Task: estimate the r2SCAN result for Nb₂O₅ (niobium pentoxide) (P2₁2₁2₁, No. 19).
Answer: average frequency weighted by the Nb partial VDOS 251 1/cm and average frequency weighted by the O partial VDOS 436 1/cm

Q: What does r2SCAN+rVV10 give for AgIn₂AsSe₂ (I4̄m2, No. 119)?
A: The phonon band centre is 130 1/cm, the Debye temperature θD from the average phonon frequency is 250 K, the widest gap in the phonon density of states is 0 1/cm, the zero-point energy is 24.2 meV/atom and the gravimetric heat capacity at constant volume (298 K) is 0.252 kJ/(kg K).

Q: What does r2SCAN+U give for Ni₃TeO₈ (P2, No. 3)?
A: The phonon band centre is 393 1/cm, the Debye temperature θD from the average phonon frequency is 754 K, the widest gap in the phonon density of states is 10 1/cm, the zero-point energy is 73.0 meV/atom and the gravimetric heat capacity at constant volume (298 K) is 0.509 kJ/(kg K).

Q: What does r2SCAN+U give for CaFe₂(P₂O₇)₂ (P1̄, No. 2)?
A: The average frequency weighted by the Ca partial VDOS is 159 1/cm, the average frequency weighted by the Fe partial VDOS is 253 1/cm, the average frequency weighted by the P partial VDOS is 643 1/cm and the average frequency weighted by the O partial VDOS is 520 1/cm.

Q: What does r2SCAN give for Ca₄(CN₂)N₂ (Pnma, No. 62)?
A: The average frequency weighted by the Ca partial VDOS is 217 1/cm, the average frequency weighted by the C partial VDOS is 836 1/cm and the average frequency weighted by the N partial VDOS is 449 1/cm.

Q: What does r2SCAN give for LaNi₂Si (R3̄m, No. 166)?
A: The average frequency weighted by the La partial VDOS is 89 1/cm, the average frequency weighted by the Ni partial VDOS is 178 1/cm and the average frequency weighted by the Si partial VDOS is 284 1/cm.

Q: What does r2SCAN give for Sr₃HoRhO₆ (R3̄c, No. 167)?
A: The average frequency weighted by the Sr partial VDOS is 145 1/cm, the average frequency weighted by the Ho partial VDOS is 154 1/cm, the average frequency weighted by the Rh partial VDOS is 252 1/cm and the average frequency weighted by the O partial VDOS is 391 1/cm.

Task: estimate the r2SCAN result for layered antiperovskite Li7O2Br3 (I4/mmm).
Answer: average frequency weighted by the Li partial VDOS 326 1/cm, average frequency weighted by the O partial VDOS 364 1/cm and average frequency weighted by the Br partial VDOS 97 1/cm

Q: What does r2SCAN+rVV10 give for Cd₃Zn₂TeSe₄ (Imm2, No. 44)?
A: The average frequency weighted by the Cd partial VDOS is 101 1/cm, the average frequency weighted by the Zn partial VDOS is 138 1/cm, the average frequency weighted by the Te partial VDOS is 112 1/cm and the average frequency weighted by the Se partial VDOS is 152 1/cm.

Task: estimate the r2SCAN+rVV10 result for mackinawite (iron(II) sulfide).
Answer: average frequency weighted by the Fe partial VDOS 198 1/cm and average frequency weighted by the S partial VDOS 263 1/cm

Task: estimate the r2SCAN+U result for Li₆CoCl₈ (Fm3̄m, No. 225).
Answer: average frequency weighted by the Li partial VDOS 237 1/cm, average frequency weighted by the Co partial VDOS 158 1/cm and average frequency weighted by the Cl partial VDOS 159 1/cm

Q: What does r2SCAN give for SrGe(BO₃)₂ (R3̄, No. 148)?
A: The average frequency weighted by the Sr partial VDOS is 132 1/cm, the average frequency weighted by the Ge partial VDOS is 282 1/cm, the average frequency weighted by the B partial VDOS is 907 1/cm and the average frequency weighted by the O partial VDOS is 528 1/cm.

Task: estimate the r2SCAN result for AlB2-type BaGa₂.
Answer: average frequency weighted by the Ba partial VDOS 74 1/cm and average frequency weighted by the Ga partial VDOS 126 1/cm

Task: estimate the r2SCAN+rVV10 result for Sr2VS4 (Pnn2).
Answer: average frequency weighted by the Sr partial VDOS 104 1/cm, average frequency weighted by the V partial VDOS 275 1/cm and average frequency weighted by the S partial VDOS 219 1/cm

Task: estimate the r2SCAN+rVV10 result for Ba₆SeS₅ (C2/m, No. 12).
Answer: average frequency weighted by the Ba partial VDOS 89 1/cm, average frequency weighted by the Se partial VDOS 116 1/cm and average frequency weighted by the S partial VDOS 175 1/cm

Task: estimate the r2SCAN result for Ni3Sn (P63/mmc).
Answer: average frequency weighted by the Ni partial VDOS 183 1/cm and average frequency weighted by the Sn partial VDOS 152 1/cm